At the LDA level, InAl₃O₄Cl₄ (Fmm2) (remark: doubtful) shows a hole mass (harmonic mean over directions) of 2.083 m_e.
According to r2SCAN, Cr₃VSeS₅ (P1) (remark: not the ground state; doubtful) has a hole mass (harmonic mean over directions) of 0.943 m_e.